Calculated properties

According to GFN1-xTB (tight binding), Ti2Ge5C7 (space group R3m) (-1.2% biaxial strain in the (0001) plane) has an atomic volume of 12.0 A^3/atom.